{"formula": "Au5 La1 Y4", "sg": "P4/mmm, tetragonal", "case": "(110) face, 10.0 Å film", "xc": "DFT-PBEsol", "vacuum work function [eV]": 3.26}
{"formula": "O2 Y1", "sg": "C2/m, monoclinic", "case": "(010) face, 5.6 Å film", "xc": "DFT (LDA)", "ionization potential [eV]": 3.98}
{"formula": "FeAs4", "sg": "C2/m", "xc": "DFT-PBEsol", "shortest interatomic distance d_min [angstrom]": 2.289}
{"formula": "Mg3Sc4Al", "sg": "P4/mmm", "xc": "PET-MAD-S 1.6 (machine-learned potential)", "heat of formation [eV per atom]": -0.17}
{"formula": "Pb7 Se6 Te1", "sg": "R-3m, rhombohedral", "case": "neutral antisite Se on the Pb sublattice (SePb) (site 3 of 4), 42-atom cell", "xc": "r2SCAN+rVV10", "net magnetic moment of the simulation cell (spin only) [Bohr magnetons]": 2, "largest local magnetic moment (spin contribution) [Bohr magnetons]": 0.586}
{"formula": "N2 Se1 Zr2", "sg": "P6_3/mmc, hexagonal", "xc": "DFT-r2SCAN", "calculated widest gap in the density of states around E_F [eV]": 0.672, "calculated occupied-unoccupied gap [eV]": 0.672}
{"formula": "Cd5SeTe4", "sg": "I-4m2", "case": "Bi substituting for Te (site 2 of 2), 1 in 12", "xc": "DFT-r2SCAN", "energy of substitution [eV]": 2.23}
{"formula": "Al1 As1 Ga3 Sb3", "sg": "P1, triclinic", "case": "neutral vacancy on the Ga sublattice (VGa) (site 1 of 3), 32-atom cell", "xc": "DFT-r2SCAN", "calculated widest gap in the density of states around E_F [eV]": 0.261, "calculated occupied-unoccupied gap [eV]": 0.000}
{"formula": "FeCo4Ni2", "sg": "R3m", "xc": "DFT-r2SCAN", "calculated E_g [eV]": 0.00}
{"formula": "F6 Fe1 Ga1 Rb1", "sg": "P312, trigonal", "xc": "PBEsol+DMFT", "max. long-lived d moment (PM state) [Bohr magnetons]": 3.923, "highest instantaneous on-site magnetic moment of the d electrons [Bohr magnetons]": 3.932}
{"formula": "Ga6 Pd1 Ru5", "sg": "Immm, orthorhombic", "case": "(001) face, 19.1 Å film", "xc": "DFT-r2SCAN", "specific surface energy [J m⁻²]": 1.89}
{"formula": "Al2 N1 Ti6", "sg": "P-3m1, trigonal", "case": "neutral antisite Al on the Ti sublattice (AlTi), 27-atom cell, from the pure elements", "xc": "PET-OMat-S (machine-learned potential)", "E_f [eV]": 0.39}
{"formula": "Br1 F4 K1", "sg": "I4/mcm, tetragonal", "case": "O replacing F (OF), 1 in 16", "xc": "SCAN0", "remark": "doubtful", "calculated widest gap in the density of states around E_F [eV]": 3.821}
{"formula": "C2 Ga2 Mo3 V1", "sg": "P3m1, trigonal", "case": "neutral vacancy on the C sublattice (v_C) (next to 6 Mo), 32-atom cell", "xc": "N12", "density of states N(E) averaged over approximately E_F ± 0.4 eV [states/eV per atom]": 0.580}
{"formula": "Au3 Pt2 Y3", "sg": "P31m, trigonal", "case": "Lu replacing Y (LuY), 1 in 9", "xc": "SevenNet-0 (machine-learned potential)", "energy of substitution [eV]": -0.08}
{"formula": "N8 Si3 Sn3", "sg": "C2, monoclinic", "case": "neutral vacancy on the Sn sublattice (VSn) (site 2 of 2), 28-atom cell, from the pure elements", "xc": "mBEEF", "remark": "doubtful: it includes the strain energy of another functional's geometry", "E_f [eV]": 6.84}